Simulation summary

trigonal CaCrTeO$_6$ in No. 163, (0001) slab, outermost layer a half layer of Ca, subsurface 3 O, from the bulk band edges by r2SCAN meta-GGA => electron affinity 3.72 eV
monoclinic NiS$_3$O$_9$ in No. 9, (010) slab, outermost layer a half layer of Ni, subsurface O, from the bulk band edges by r2SCAN+U => electron affinity 6.34 eV